Computed values

- gaseous Cu(acac)(thf), name: (acetylacetonato)(tetrahydrofuran)copper: G0W0@ωB97X-D3(BJ)//ωB97X-D3(BJ) (remark: not checked against measurements) negative of the energy of occupied level 31 relative to vacuum, counted from the highest, degenerate levels grouped 24.4 eV, negative of the energy of occupied level 32 relative to vacuum, counted from the highest, degenerate levels grouped 25.7 eV, negative of the energy of occupied level 33 relative to vacuum, counted from the highest, degenerate levels grouped 30.5 eV, negative of the energy of occupied level 34 relative to vacuum, counted from the highest, degenerate levels grouped 32.7 eV
- gaseous Ni(allyl)(hfac), name: (allyl)(hexafluoroacetylacetonato)nickel: G0W0@ωB97X-D3(BJ)//ωB97X-D3(BJ) (remark: not checked against measurements) negative of the energy of occupied level 31 relative to vacuum, counted from the highest, degenerate levels grouped 22.4 eV, negative of the energy of occupied level 32 relative to vacuum, counted from the highest, degenerate levels grouped 23.7 eV, negative of the energy of occupied level 33 relative to vacuum, counted from the highest, degenerate levels grouped 24.6 eV, negative of the energy of occupied level 34 relative to vacuum, counted from the highest, degenerate levels grouped 25.5 eV, negative of the energy of occupied level 35 relative to vacuum, counted from the highest, degenerate levels grouped 26.2 eV, negative of the energy of occupied level 36 relative to vacuum, counted from the highest, degenerate levels grouped 32.6 eV